Computed values

- TiCp2 adsorbed on Si-terminated C54-TiSi2(111): rev-vdW-DF2 d(Ti_ads–Si_surf), shortest 2.64 Å, longest Ti-C bond length in the adsorbate 2.37 Å, maximum C-C bond length within the adsorbate 1.43 Å